Calculated properties

We ran PBE0 on substitutional copper on the nickel site (CuNi) in rhombohedral NiO (#166) (1 out of 14) and found that its net spin moment of the cell is 1 μB and its largest spin moment on one atom is 1.646 μB. When substitutional magnesium on the silicon site (MgSi) (site 2 of 6) in rhombohedral Si₃Sn (#160) (1 out of 24) is calculated with WC (remark: doubtful: a missing or small moment may come from starting with too little spin, or none), the net spin moment of the cell is 0.000 μB and the largest spin moment on one atom is 0.000 μB.